DFT results

gaseous W(NH2), name: amidotungsten by ωB97M-V//ωB97X-D3(BJ) (remark: a ground state's spin is unsure) -> W 6s contribution to the orbital from which the electron is removed in vertical ionisation 83 %, W 5d contribution to the orbital from which the electron is removed in vertical ionisation 12 %, rms radius of the hole orbital for vertical ionization 1.9 Å